compound; space group; case; functional; result
Zn2STe; P-4m2; under uniaxial strain of -0.8% in the [001] direction; Stillinger-Weber (force field); "strain energy Es 0.305 meV atom⁻¹; uniaxial stress (tension positive) -0.505 GPa"
SrY2F8; C2/m; under uniaxial strain of -0.5% in the [001] direction; r2SCAN; "strain energy Es 0.145 meV atom⁻¹; uniaxial stress (tension positive) -0.708 GPa"
Mg2Si2PSbAs2; C2; biaxial ε∥ = -1.5%, (001) plane; vdW-DF3-opt1; "strain energy Es 3.729 meV atom⁻¹; average in-plane normal stress (+ tensile, − compressive) -1.569 GPa"
CsPbInCl6; P312; under uniaxial strain of -1.6% in the [11-20] direction; r2SCAN+rVV10; "strain energy Es 0.092 meV atom⁻¹; uniaxial stress (tension positive) -0.060 GPa"
RbBrF2; R-3m; -2.25% biaxial strain in the (0001) plane; r2SCAN+D3(BJ); "strain energy Es 1.475 meV atom⁻¹; average in-plane normal stress (+ tensile, − compressive) -0.394 GPa"
CeSnO4; P4/mmm; -4.5% (001) biaxial strain, out-of-plane dimension fixed; r2SCAN; "strain energy Es 87.06 meV atom⁻¹; average in-plane normal stress (+ tensile, − compressive) -28.05 GPa"
Na3Ag3Sb2; R-3m; +2% axial strain along [0001] at fixed cross-section; LDA; "strain energy Es 1.389 meV atom⁻¹; uniaxial stress (tension positive) 0.989 GPa"
GaBNP; P3m1; -4.5% biaxial strain in the (10-10) plane; PET-OMat-S (machine-learned potential); "strain energy Es 64.41 meV atom⁻¹; average in-plane normal stress (+ tensile, − compressive) -20.11 GPa"